Zr2FePtBi2 (space group I-42d), at 300 K by r2SCAN meta-GGA => κph ∥ a 7.0 W/m-K, κph ∥ b 7.0 W/m-K, lattice thermal conductivity along the c axis 6.4 W/m-K
orthorhombic Cu2SnS3 (dicopper tin trisulfide) (space group Cmc21) by r2SCAN meta-GGA => u_rms(Cu) along a at 298 K 0.128 Å, root-mean-square displacement of copper atoms along b at 298 K 0.127 Å, root-mean-square displacement of copper along the c axis at 298 K 0.123 Å, u_rms(Sn) along a at 298 K 0.097 Å, root-mean-square displacement of tin atoms along b at 298 K 0.098 Å, root-mean-square displacement of tin along the c axis at 298 K 0.095 Å